Computed values

monoclinic ZrO2 (P21/c), La on Zr's site, charge 0, spin 1/2, about C1 symmetry, nucleus: Zr with 7 O at 2.01 to 2.34 Å, 2.12 Å from the atom with the most spin by r2SCAN on HSE06 geometries (remark: a lower, rearranged state exists; the isotropic part is numerically unsure by about 3 MHz; the isotropic part lacks core polarization; in a test radical the isotropic part was over 25% off the all-electron value) => ⁹¹Zr isotropic hyperfine coupling constant 11.6 MHz
SiGe (F-43m) at a substitutional In doping level of 3.7×10²⁰ cm⁻³ (Si-site dopant fraction x = 1.56%), non-SOC calculation, ordered alloy host at its undoped r2SCAN lattice constants, periodic neutral impurity array by TASK on r2SCAN geometries (remark: not checked against measurements) => no. of itinerant holes per dopant atom 1
gaseous FeF2(CO)2, name: dicarbonyldifluoroiron by ωB97M-V//ωB97X-D3(BJ) (remark: a ground state's spin is unsure; spin-contaminated) => Fe 3d character of the excess-electron orbital in the relaxed anion 39 %, C 2p character of the excess-electron orbital in the relaxed anion 32 %, O 2p character of the excess-electron orbital in the relaxed anion 17 %, F 2p character of the excess-electron orbital in the relaxed anion 7 %, residual weight of the relaxed anion's extra-electron orbital after projecting out the occupied free-atom shells 4 %, rms radius of the added electron's orbital at the anion equilibrium geometry 1.7 Å
Ir (Fm$\bar{3}$m), free-standing (110) slab, 0.68 nm thick,, 5 layers of atoms, upper face decorated with ordered nitrogen adatoms at an areal density of 9.5 nm⁻² by PBEsol on rescaled r2SCAN geometries (remark: not checked against measurements) => adsorption energy per N atom relative to ½ N$_{2}$ (negative = bound, no ZPE) 0.35 eV
a-InGaZnO$_{4}$ model prepared by cooling at 270 K/ps, O atom (bonded to 1 Ga and 2 Zn at 1.82 to 1.93 Å), non-defective cell, melt-quench realization 1 by HSE06 on r2SCAN geometries (remark: such values missed their lab check; a learned potential made the glass) => ¹⁷O quadrupole coupling constant (C_Q) 4.21 MHz
three-coordinated Si dangling-bond site (all three neighbours Si) near the interface of Al$_{2}$O$_{3}$/SiO$_{2}$ on a Si(001) substrate, 0.7 Å deep in Si, interface 4, bottom Si(001)/SiO$_{2}$ interface by DFT-HSE06 (remark: one site in one model; one charge is only metastable; this method failed its lab check) => vertical (Franck–Condon) transition level from charge state +1 to 0, above E$_{V}$ of Si 0.29 eV, ionic relaxation energy in charge state 0 after a vertical transition from charge state +1 0.31 eV, ΔQ (+1/0) 3.0 amu^½ Å
amorphous ternary oxide containing indium and zinc in a mole ratio of 1 to 3, Zn atom (with a share of the trapped electrons; neighbours O at 2.00, 2.03 and 2.10 Å; nearest metal Zn at 2.52 Å; 2.41 Å from the defect) at interstitial H (charge -1; as a hydroxyl; nearest metals Zn at 2.2 Å, Zn at 2.4 Å, Zn at 2.4 Å, Zn at 2.4 Å and Zn at 2.4 Å) by HSE06 on r2SCAN geometries (remark: such values missed their lab check; a learned potential made the glass; it may ionize in a larger cell; metals trap two of the electrons, and in HSE06 such forms are almost never as stable as charge +1) => C_Q(⁶⁷Zn) -15.6 MHz, EFG asymmetry parameter η 0.82
hydroxylated (101) surface of α-cristobalite SiO$_{2}$, 4.9 OH nm⁻², all single silanols, reaction O-H* + Mn(EtCp)2 → O-Mn(EtCp)* + EtCpH (first ligand exchange), surface cell area 1.63 nm² by ωB97M-V//r2SCAN+rVV10 (remark: not checked against measurements; the gas's spin state is unsure) => ΔE$_{ads}$ before reaction (negative if bound) -1.08 eV, ΔE$_{rxn}$ from the separated reactants to the separated products -0.18 eV, energy of the separated products relative to the separated reactants, at the best site found -0.81 eV, E(adsorbed products) − E(separated reactants), before desorption -1.39 eV